First-principles data

[r²SCAN shifted to the HSE06 gap] PuS2O9 (P-1): direct absorption edge (α = 1 μm⁻¹) = 3.40 eV, calculated excess of the optical onset over the energy gap = 0.02 eV, direct absorption edge (α = 10 μm⁻¹) = 3.69 eV, direct absorption coefficient at 589 nm = 0.00 per μm, ideal solar cell efficiency for a 0.5 μm thick absorber with direct absorption only = 1.7 %
[r²SCAN shifted to the HSE06 gap] thallium(I) metaphosphate (#114): direct absorption edge (α = 1 μm⁻¹) = 4.61 eV, calculated excess of the optical onset over the energy gap = 0.08 eV, direct absorption edge (α = 10 μm⁻¹) = 5.35 eV, direct absorption coefficient at 589 nm = 0.00 per μm, ideal solar cell efficiency for a 0.5 μm thick absorber with direct absorption only = 0.0 %
[r²SCAN+rVV10 shifted to the HSE06 gap] C6H8Cl2CuN4 (#2): direct absorption edge (α = 1 μm⁻¹) = 3.54 eV, calculated excess of the optical onset over the energy gap = 0.19 eV, direct absorption edge (α = 10 μm⁻¹) = 5.32 eV, direct absorption coefficient at 589 nm = 0.00 per μm, ideal solar cell efficiency for a 0.5 μm thick absorber with direct absorption only = 0.6 %
[r²SCAN+rVV10 shifted to the HSE06 gap] lead rhenium fluoride Pb2ReF8 (#2): direct absorption edge (α = 1 μm⁻¹) = 4.08 eV, calculated excess of the optical onset over the energy gap = 0.11 eV, direct absorption edge (α = 10 μm⁻¹) = 6.41 eV, direct absorption coefficient at 589 nm = 0.00 per μm, ideal solar cell efficiency for a 0.5 μm thick absorber with direct absorption only = 0.0 %
[r²SCAN shifted to the HSE06 gap] calcium tungsten oxide Ca2WO5 (#14): direct absorption edge (α = 1 μm⁻¹) = 4.39 eV, calculated excess of the optical onset over the energy gap = 0.15 eV, direct absorption edge (α = 10 μm⁻¹) = 4.73 eV, direct absorption coefficient at 589 nm = 0.00 per μm, ideal solar cell efficiency for a 0.5 μm thick absorber with direct absorption only = 0.0 %
[r²SCAN shifted to the HSE06 gap] K2SiH5F (I4mm): direct absorption edge (α = 1 μm⁻¹) = 5.07 eV, calculated excess of the optical onset over the energy gap = 1.14 eV, direct absorption edge (α = 10 μm⁻¹) = 5.66 eV, direct absorption coefficient at 589 nm = 0.00 per μm, ideal solar cell efficiency for a 0.5 μm thick absorber with direct absorption only = 0.0 %
[r²SCAN shifted to the HSE06 gap] NaInSe2O8 (#12): direct absorption edge (α = 1 μm⁻¹) = 5.40 eV, calculated excess of the optical onset over the energy gap = 0.91 eV, direct absorption edge (α = 10 μm⁻¹) = 6.06 eV, direct absorption coefficient at 589 nm = 0.00 per μm, ideal solar cell efficiency for a 0.5 μm thick absorber with direct absorption only = 0.0 %
[r²SCAN shifted to the HSE06 gap] Ba8Ga10O41B12 (#2): direct absorption edge (α = 1 μm⁻¹) = 6.15 eV, calculated excess of the optical onset over the energy gap = 0.62 eV, direct absorption edge (α = 10 μm⁻¹) = 7.00 eV, direct absorption coefficient at 589 nm = 0.00 per μm, ideal solar cell efficiency for a 0.5 μm thick absorber with direct absorption only = 0.0 %